Simulation summary

Crystal & Symmetry & System & Functional & Volume per atom [Å^3/atom] \\
\hline
Ge4SSeTe2 & R3m & - & PET-OMat-S (machine-learned potential) & 25.4 \\
trigonal ScInW$_2$O$_8$ & P-3m1 & under an applied pressure of 8 GPa & r²SCAN & 15.6 \\
tetragonal Ir$_3$In$_2$Al & P4/mmm & (001) biaxial strain, ε = +2.4% & PET-OMat-S (machine-learned potential) & 16.4 \\
HfWS2Te2 & P3m1 & - & optPBE-vdW & 25.2 \\